DFT results

crystal & system & method & remark & ΔE$_{vac}$ vs. the unmodified surface (referenced to the potential deep in the slab) [eV] \\
\hline
initially unpassivated, dimerized silicon (100) in the buckled p(2×2) structure, after adsorbing 10.2 chlorine atoms per nm² & periodic surface cell, 1.18 nm² in area & r2SCAN+rVV10 & a rebuilt layer, which a real surface needn't reach; this method missed its lab check on level shifts & 0.72 \\
originally bare a-HfO$_2$ slab with 0.8 S atoms/nm² substituted on O sites & periodic surface cell, 1.20 nm² in area & r2SCAN+rVV10 & one patch of a glass that a learned potential made & 0.07 \\
β-Si$_3$N$_4$(0001) with surface densities of 6.0 nm⁻² OH and 6.0 nm⁻² NH, following replacement of 2.0 nm⁻² OH with Cl & periodic surface cell, 1.50 nm² in area & RPBE//r2SCAN+rVV10 & the starting surface has a lower form & -0.09 \\
hydroxylated α-cristobalite SiO$_2$(101) with 4.9 single silanols per nm², after adsorption of 1.2 HF per nm² & periodic surface cell, 1.63 nm² in area & r2SCAN+rVV10 & - & 0.31 \\
hydroxylated monoclinic ZrO$_2$($\bar{1}$11) surface bearing 4.5 bridging OH/nm², after 0.8 OH/nm² were substituted by F & periodic surface cell, 1.33 nm² in area & rev-vdW-DF2//r2SCAN+rVV10 & - & 0.31 \\